DFT results

Crystal & System & Theory & Remark & Result \\
\hline
gaseous Ti(OH) & name: hydroxotitanium & PBE0-D3(BJ)//ωB97X-D3(BJ) & the doublet is spin-contaminated, so the true gap may differ much; a ground state's spin is unsure & doublet–quartet electronic energy gap (E$_D$ − E$_Q$) 0.32 eV \\
interstitial H in amorphous In-Ga-Zn oxide (In:Ga:Zn = 3:1:2) & 168-atom sample no. 2, Fermi level at the conduction band minimum, against ½H2 & HSE06 & a learned potential made the glass; not checked against measurements; includes a lasting rearrangement of the glass & formation energy at the energetically preferred site for a hydroxyl beside a pair of trapped electrons, net charge -1 0.22 eV \\
Ti(OiPr)4 adsorbed on bare AlN(10-10) & coverage 0.59 per nm², intact & HSE06-D3//r2SCAN+rVV10 & not checked against measurements & E$_{ads}$ (negative for stable adsorption) -5.93 eV \\
the reaction Nb(CH3)3Cl2* + H* → Nb(CH3)2Cl2* + CH4* on Si-terminated NbSi2(10-12) & - & harmonic transition-state theory on optB88-vdW//rev-vdW-DF2 & the same calculation in rev-vdW-DF2 missed its lab check on barriers; the surface itself rearranges & log10 of the reverse rate coefficient in s⁻¹ per surface site at 300 °C, for unit coverages of the reacting species -7.5 \\